formula	space group	functional	theoretical E_gap [eV]
ZrP5	P21/m	HSE06	0.00
LiGa(NH2)4	P21	HSE06	4.60
LuTaO4	I41/a	GW (G0W0@r2SCAN)	6.67
MgNi2In2	P-3m1	r2SCAN	0.00
Sr2NbN3	C2/c	GW (G0W0@r2SCAN)	3.59
CrW3(PO4)6	P1	HSE06	1.49
RbAg3SeS	C2/m	HSE06	0.92
TlSr2YCu2O7	Pmm2	HSE06	2.18